Crystal, Space group, System, Method, Remark, Result, expt.
CoTiAs2O6, R3, -, r²SCAN+U, -, mass density 4.12 g/cm^3, -
Y2Hf5O13, P1, -, PBE, -, calculated energy gap 4.27 eV, -
TiCuAl, Cmcm, -, r²SCAN, -, maximum local moment m_max 0.96 μB; μ_0M_s 0.35 T; absolute value of the spin polarization at EF 12 %; ferromagnetic stabilization energy relative to the lowest competing magnetic order 34 meV per magnetic atom, -
V3Ni, Pm-3n, treated as non-magnetic, r²SCAN, -, modulus of rigidity 103 GPa; elastic modulus 268 GPa, -
Cs6Gd2I5Cl7, P1, -, PBE, -, formation energy -1.92 eV atom⁻¹, -
Ba2NH, R-3m, "gap: HSE06, wavelength: 589, thickness: 500", r²SCAN+rVV10, -, calculated Kane energy at the minimum direct band gap 0.04 eV, -
Tl2AgAsS4, C2/c, -, r²SCAN+rVV10, -, volume per atom 25.8 Å^3/atom, -
Li5Ni3N3, P-62m, -, r²SCAN, -, magnetization M 0.00 Bohr magnetons per atom, -
NaGeH3, R3m, -, r²SCAN, -, net Bader charge of hydrogen -0.43 e, -
Y2NHCl2, Ibam, -, PBE, -, volume per atom 17.4 Å^3/atom, -
Ba2FeAs2, Ibam, -, r²SCAN+rVV10, the magnetic order is undecided, magnetization M 0.00 Bohr magnetons per atom, -
FeCoP, P4/nmm, -, r²SCAN, -, formation energy -0.38 eV atom⁻¹, -
FeAl3O6, R-3, -, r²SCAN+U, -, formation energy -2.94 eV atom⁻¹, -
Ti3Fe3GeAs2, P-62m, -, r²SCAN, -, formation energy -0.64 eV atom⁻¹, -
MnF3, P2_1/c, -, r²SCAN+U, -, formation energy -2.77 eV atom⁻¹, MnF3 (C2/c): formation enthalpy = -261 kcal/mol (298.15 K)
Ba8Mn13Pt3O40, P2/m, -, r²SCAN+U, -, mass density 6.02 g/cm^3; signed distance to the hull of all other phases (positive above) 37 meV/atom, -